According to r²SCAN+rVV10, substitutional palladium on the zinc site (PdZn) in tetragonal MgZnSe$_{2}$ [P$\bar{4}$m2] (an ordered alloy) (remark: the spin is unsure) has a m$_{loc}$(Pd), q = -1, PAW-sphere projection of 0.58 Bohr magnetons.